{"compound": "rhombohedral CaCN2", "space_group": "R-3m", "system": "+4.5% [0001]/[1-100] shear strain", "method": "GLLB-SC", "conduction-band effective mass [mₑ]": 0.62}
{"compound": "BaCaLuAsO6", "space_group": "P42/mmc", "system": "+2% biaxial strain in the (001) plane", "method": "PBE+D3", "conduction-band effective mass [mₑ]": 0.35}